## As dangling-bond site (back-bonded to one As, one Ga and one In) with the As replaced by S, near the Al2O3/As-terminated In0.5Ga0.5As(001) interface, 1.3 Å into the In0.5Ga0.5As from interface 2, the lower As-terminated (001) face of In0.5Ga0.5As against Al2O3
DFT (r2SCAN) results
remark: one site in one model; not checked against measurements
passivation reaction energy (negative if exothermic) exchanging atoms with orthorhombic S8 and grey As (Fermi level at mid-gap of In0.5Ga0.5As): -0.68 eV

## wurtzite GaN in P6_3mc, B–Li defect pair (B_Ga–Li_Ga), net spin 1 μB at charge +1 and 0 μB at charge 0, in a metastable form at charge 0
hybrid DFT (HSE06) results
remark: the same atoms are lower as another defect; such barriers missed their lab check, and real ones can be far lower
classical barrier to electron trapping by the defect in charge state +1, from configuration-coordinate curves: 0.12 eV
Marcus barrier for electron capture in charge state +1: 0.06 eV
Marcus activation energy for hole capture by the defect in charge state 0: 0.02 eV